DFT results

FeAsS (P21/c), -2.25% biaxial strain in the (001) plane
functional: GGA-PBE
theoretical E_g^dir: 0.963 eV
experimental value: unstrained FeAsS (P21/c): band gap 0.78 eV

ordered Ga0.875Al0.125P0.375As0.625 (No. 8), uniaxial strain ε = -1.5% along [001]
functional: PBE+D3(BJ)
theoretical E_g^dir: 0.763 eV

LiMgAs (F-43m), +1.5% uniaxial strain along [001], other dimensions held
functional: HSE06@PBE
theoretical E_g^dir: 2.244 eV

La2NAs (No. 156)
functional: PBE0
theoretical E_g^dir: 2.587 eV